Calculations on a CrVO4-type TiPO4(010) slab (terminated by P over 2 O and 2 O) with r2SCAN+U yield a surface energy of 1.4 J/m2.